Calculated properties

HSE12 gives CsRb3Mg4P4 (I4mm, No. 107) (remark: doubtful: it includes the strain energy of another functional's geometry) an energy of mixing ΔE_mix (reference states: CsMgP and RbMgP, both in space group P4/nmm) of 3.282 meV atom⁻¹.